Simulation summary

Task: estimate the DFT-r2SCAN result for the rubidium lithium titanium sulfide RbLiTiS₃ (#15).
Answer: unsigned quadrupole coupling constant (QCC) of Li 0.048 MHz, highest-frequency Li NQR line 0.024 MHz, principal EFG component Vzz at the Ti site 0.62 ×10²¹ V/m², asymmetry parameter of the electric field gradient at Ti 0.69, unsigned quadrupole coupling constant (QCC) of Ti 3.69 MHz and highest-frequency Ti NQR line 0.750 MHz

Q: What does DFT-r2SCAN give for SrPt2ZnGa2 (P-3m1)?
A: The interband ε2 at 3 eV is 11 and the interband ε2 at 5 eV is 4.7.

Q: What does r²SCAN+U give for CsFeAsF₆ (#5)?
A: The Js is 0.27 T.

Task: estimate the DFT-r2SCAN result for PaCo2Ir (P4/mmm).
Answer: absolute local spin moment on Pa including SOC 0.40 μB, absolute local spin moment on Co including SOC 1.11 μB and net spin moment with SOC 1.53 μB per formula unit